compound & symmetry & system & theory & remark & result \\
\hline
Co3Ag2Cu2(11-20) surface & R3m, no. 160 & 6.5-Å-thick slab & DFT-PBEsol & - & nearest-neighbor distance averaged over all atoms 2.423 Å; z_max − z_min of the slab's atomic positions 5.791 Å; closest atom–atom distance 2.224 Å \\
alpha-FeSi2(101) surface & - & 9.5-Å-thick slab & DFT (r2SCAN) & - & nearest-neighbor distance averaged over all atoms 2.275 Å; z_max − z_min of the slab's atomic positions 8.051 Å; closest atom–atom distance 2.233 Å \\
Zr3CoNi2Al3 & - & thin (10-10)-oriented layer, thickness: approx. 12 Å, indexing: ordered cell, substitution: Pd for outermost Ni & DFT-PBEsol & - & nearest-neighbor distance averaged over all atoms 2.525 Å; thickness between the outermost atoms 10.33 Å; dNN between a substituted site and the rest of the film 2.569 Å \\
Nb5In2(001) surface & C2/m, no. 12 & 14.7-Å-thick slab & DFT (r2SCAN) & - & nearest-neighbor distance averaged over all atoms 2.804 Å; z_max − z_min of the slab's atomic positions 12.71 Å; closest atom–atom distance 2.705 Å \\
SrGaAlS4(101) surface & P4/nbm, no. 125 & 9.2-Å-thick slab & hybrid DFT (HSE06) & - & nearest-neighbor distance averaged over all atoms 2.311 Å; z_max − z_min of the slab's atomic positions 8.476 Å; closest atom–atom distance 2.101 Å \\
MoSiC2(11-20) surface & R3m, no. 160 & 4.6-Å-thick slab & DFT (r2SCAN) & - & nearest-neighbor distance averaged over all atoms 1.873 Å; z_max − z_min of the slab's atomic positions 3.334 Å; closest atom–atom distance 1.812 Å \\
TaReSi & P-62m & (10-10) surface, 5.9 Å film & DFT (r2SCAN) & - & nearest-neighbor distance averaged over all atoms 2.517 Å; z_max − z_min of the slab's atomic positions 4.325 Å; closest atom–atom distance 2.351 Å \\
Cd6Se5Te(10-10) surface & P31m, no. 157 & 19.6-Å-thick slab & DFT (r2SCAN) & - & nearest-neighbor distance averaged over all atoms 2.646 Å; z_max − z_min of the slab's atomic positions 18.00 Å; closest atom–atom distance 2.568 Å \\
ZrAuIn(10-10) surface & P-62m, no. 189 & 6.2-Å-thick slab & DFT (r2SCAN) & - & nearest-neighbor distance averaged over all atoms 2.757 Å; z_max − z_min of the slab's atomic positions 4.382 Å; closest atom–atom distance 2.702 Å \\
ordered GaP0.2As0.6Sb0.2(010) surface & Imm2, no. 44 & 8.1-Å-thick slab & DFT (r2SCAN) & - & nearest-neighbor distance averaged over all atoms 2.431 Å; z_max − z_min of the slab's atomic positions 6.964 Å; closest atom–atom distance 2.325 Å \\
LaZr2Ir2(100) surface & I4/mmm, no. 139 & 9.0-Å-thick slab & DFT (r2SCAN) & - & nearest-neighbor distance averaged over all atoms 2.688 Å; z_max − z_min of the slab's atomic positions 6.894 Å; closest atom–atom distance 2.497 Å \\
PdAuAg4 & C2/m & (010) surface, 8.1 Å film & DFT (r2SCAN) & - & nearest-neighbor distance averaged over all atoms 2.821 Å; z_max − z_min of the slab's atomic positions 6.105 Å; closest atom–atom distance 2.809 Å \\
Zr3Al2(100) surface & P42/mnm, no. 136 & 15.2-Å-thick slab & DFT (r2SCAN) & - & nearest-neighbor distance averaged over all atoms 2.785 Å; z_max − z_min of the slab's atomic positions 14.17 Å; closest atom–atom distance 2.624 Å \\
BaCaZnAs2(110) surface & Cmc21, no. 36 & 4.2-Å-thick slab & DFT-PBEsol & - & nearest-neighbor distance averaged over all atoms 2.652 Å; z_max − z_min of the slab's atomic positions 3.317 Å; closest atom–atom distance 2.429 Å \\
SrPt2InSb(010) surface & P21/m, no. 11 & 9.0-Å-thick slab & DFT (r2SCAN) & - & nearest-neighbor distance averaged over all atoms 2.743 Å; z_max − z_min of the slab's atomic positions 7.834 Å; closest atom–atom distance 2.642 Å \\
Sc3Pt2Sn3(10-10) surface & P-62m, no. 189 & 12.8-Å-thick slab & DFT (r2SCAN) & - & nearest-neighbor distance averaged over all atoms 2.771 Å; z_max − z_min of the slab's atomic positions 11.18 Å; closest atom–atom distance 2.698 Å \\
MgScZr2(110) surface & Pmm2, no. 25 & 10.3-Å-thick slab & DFT (r2SCAN) & - & nearest-neighbor distance averaged over all atoms 3.039 Å; z_max − z_min of the slab's atomic positions 7.938 Å; closest atom–atom distance 2.953 Å \\
ordered W0.5Mo0.5Ge2 & - & thin (110)-oriented layer, about 9 Å thick, with vanadium in place of the outermost molybdenum & DFT-PBEsol & - & nearest-neighbor distance averaged over all atoms 2.588 Å; thickness between the outermost atoms 7.181 Å; dNN between a substituted site and the rest of the film 2.560 Å \\
L21 TiMn2Al(110) surface & - & 10.4-Å-thick slab & DFT (r2SCAN) & doubtful & nearest-neighbor distance averaged over all atoms 2.587 Å; z_max − z_min of the slab's atomic positions 8.714 Å; closest atom–atom distance 2.577 Å \\
CaMgYZn(110) surface & P4mm, no. 99 & 7.6-Å-thick slab & DFT (r2SCAN) & - & nearest-neighbor distance averaged over all atoms 3.083 Å; z_max − z_min of the slab's atomic positions 5.505 Å; closest atom–atom distance 2.926 Å \\
Mg2Rh(110) surface & I4/mmm, no. 139 & 4.5-Å-thick slab & DFT (r2SCAN) & - & nearest-neighbor distance averaged over all atoms 2.598 Å; z_max − z_min of the slab's atomic positions 2.441 Å; closest atom–atom distance 2.598 Å \\
PbCd2STe2 & P3m1 & (11-20) surface, 7.0 Å film & hybrid DFT (HSE06) & - & nearest-neighbor distance averaged over all atoms 2.693 Å; z_max − z_min of the slab's atomic positions 4.896 Å; closest atom–atom distance 2.504 Å \\
Hf3Mn2Pd(110) surface & P4/mmm, no. 123 & 6.7-Å-thick slab & DFT (r2SCAN) & - & nearest-neighbor distance averaged over all atoms 2.717 Å; z_max − z_min of the slab's atomic positions 4.818 Å; closest atom–atom distance 2.655 Å \\
PdCo2Ge2(101) surface & P4/mbm, no. 127 & 8.8-Å-thick slab & DFT (r2SCAN) & doubtful & nearest-neighbor distance averaged over all atoms 2.378 Å; z_max − z_min of the slab's atomic positions 8.261 Å; closest atom–atom distance 2.309 Å \\
VWRu(100) surface & P4/nmm, no. 129 & 6.1-Å-thick slab & DFT (r2SCAN) & - & nearest-neighbor distance averaged over all atoms 2.438 Å; z_max − z_min of the slab's atomic positions 4.412 Å; closest atom–atom distance 2.305 Å \\
EuPd3(111) surface & Pm-3m, no. 221 & 9.5-Å-thick slab & DFT-PBEsol & - & nearest-neighbor distance averaged over all atoms 2.815 Å; z_max − z_min of the slab's atomic positions 7.630 Å; closest atom–atom distance 2.787 Å \\
IrPTe & P21/c & (001) surface, 12.1 Å film & DFT (r2SCAN) & - & nearest-neighbor distance averaged over all atoms 2.388 Å; z_max − z_min of the slab's atomic positions 10.31 Å; closest atom–atom distance 2.255 Å \\
ScHf2Zr4(10-11) surface & R-3m, no. 166 & 8.2-Å-thick slab & DFT (r2SCAN) & - & nearest-neighbor distance averaged over all atoms 3.096 Å; z_max − z_min of the slab's atomic positions 7.084 Å; closest atom–atom distance 3.045 Å \\
Fe3Co2Pt(10-10) surface & P-3m1, no. 164 & 10.5-Å-thick slab & DFT-PBEsol & - & nearest-neighbor distance averaged over all atoms 2.372 Å; z_max − z_min of the slab's atomic positions 9.008 Å; closest atom–atom distance 2.244 Å \\
RuNi4Al5(101) surface & P4/m, no. 83 & 10.7-Å-thick slab & DFT-PBEsol & - & nearest-neighbor distance averaged over all atoms 2.427 Å; z_max − z_min of the slab's atomic positions 9.853 Å; closest atom–atom distance 2.325 Å \\
ZrGa2Al3 & C2/c & (001) surface, 3.9 Å film & DFT (r2SCAN) & - & nearest-neighbor distance averaged over all atoms 2.638 Å; z_max − z_min of the slab's atomic positions 2.559 Å; closest atom–atom distance 2.557 Å \\
Ta3Al(001) surface & Cmcm, no. 63 & 4.7-Å-thick slab & DFT (r2SCAN) & - & nearest-neighbor distance averaged over all atoms 2.725 Å; z_max − z_min of the slab's atomic positions 2.944 Å; closest atom–atom distance 2.690 Å \\